Simulation summary

At the r²SCAN+rVV10 level, Ca8Sb5S [I-4, no. 82] shows a calculated fundamental gap including spin–orbit effects of 0.00 eV.

At the r²SCAN+rVV10 level, Rb4La3UTe8 [R-3m, no. 166] shows a calculated fundamental gap including spin–orbit effects of 0.35 eV.

According to HSE, Pt6SnTe2 [I4mm, no. 107] has a calculated fundamental gap including spin–orbit effects of 0.00 eV.

In experiments on Ta2Se8I (I422), the band gap is 0.26 eV (full Peierls gap, below 263 K transition, resistivity vs temperature). At the HSE level, Ta2Se8I [I422, no. 97] shows a calculated fundamental gap including spin–orbit effects of 0.00 eV.

At the r²SCAN level, LaPt3AuB [P6/mmm, no. 191] shows a calculated fundamental gap including spin–orbit effects of 0.00 eV.

At the r²SCAN level, CuAg2Au5 [I4/mmm] shows a calculated fundamental gap including spin–orbit effects of 0.00 eV.

According to r²SCAN, Sc3AuGa5 [P-62m, no. 189] has a calculated fundamental gap including spin–orbit effects of 0.00 eV.

At the HSE level, Zr3Pd4Sb4 [Pm, no. 6] shows a calculated fundamental gap including spin–orbit effects of 0.00 eV.